FeCuCl3I [P1, no. 1]; HSE (remark: not the ground state); largest spin moment on one atom: 3.936 μB
TaRhNiZn [I-4m2], on the lattice of TaRhPtZn; r²SCAN; largest spin moment on one atom: 0.000 μB
Ga2MnS2Se2 [P1, no. 1]; PBEsol+SOC; largest spin moment on one atom: 4.245 μB; largest orbital moment on one atom, in size: 0.010 μB
NiLaO6Br [P312, no. 149], moments aligned ↑↑↓; GGA-PBEsol; largest spin moment on one atom: 1.569 μB; energy relative to the parallel start: -27.76 meV per Ni atom
CrLi3H6 [C2/m, no. 12]; HSE; largest spin moment on one atom: 2.975 μB
VBr2I [Ama2], spins 90° spiral; rev-vdW-DF2; largest spin moment on one atom: 1.772 μB; energy relative to the parallel start: 15.37 meV per V atom
URbF6 [R-3, no. 148]; HSE; largest spin moment on one atom: 1.075 μB
Np2Te5 [P42/nmc], +1% uniaxial strain along [110]; GGA-PBEsol (remark: doubtful: the k-mesh, or the interpolation on it, may be too coarse); largest spin moment on one atom: 3.442 μB
beta-RbCrCl3 [C2/m]; r²SCAN; largest spin moment on one atom: 3.752 μB
Tl2FeSnTe4 [I-42m]; HSE; largest spin moment on one atom: 3.517 μB
MoVS2Se2 [R3m, no. 160], -2.4% isotropic strain within the (0001) plane; HSE06+D3(BJ); largest spin moment on one atom: 1.143 μB
Cr2Sr3O8 [R-3m, no. 166], uniaxial [0001] strain of -0.75%; GGA-PBEsol (remark: doubtful: differences from other cells or methods may come from unequal k-meshes, smearings or other settings); largest spin moment on one atom: 0.718 μB
VS3 [P-1, no. 2]; HSE06+D3(BJ); largest spin moment on one atom: 1.176 μB
MnNa2S2 [Ibam, no. 72]; optB88-vdW (remark: not the ground state); largest spin moment on one atom: 4.119 μB
V2MgP2O10 [C2/m, no. 12]; rev-vdW-DF2+U; largest spin moment on one atom: 1.029 μB
TiCrMn2S6 [R3, no. 146]; HISS (remark: not the ground state); largest spin moment on one atom: 4.356 μB
OsSrF6 [R-3m, no. 166], same cell size and shape as BaOsF6; LDA; largest spin moment on one atom: 1.548 μB
RbFeF6 [R-3m], spins parallel; r²SCAN; largest spin moment on one atom: 2.466 μB
C30H16N9 [P-1, no. 2], under an applied pressure of 1 GPa; rVV10; largest spin moment on one atom: 0.039 μB
Rb2PuO2Cl4 [C2/m]; GGA-PBEsol; largest spin moment on one atom: 1.631 μB
AuUCsS3 [Cmcm, no. 63]; HSE; largest spin moment on one atom: 2.023 μB
V2WHf2Se10 [P-3m1, no. 164]; HISS; largest spin moment on one atom: 1.927 μB
IrFeBa2O6 [P-3m1, no. 164]; r²SCAN; largest spin moment on one atom: 3.980 μB
FeCs2F6 [P-3m1, no. 164], AFM stacking of FM (10-10) layers; GGA-PBEsol; largest spin moment on one atom: 3.412 μB; energy relative to the ferromagnetic start: -104.7 meV per Fe atom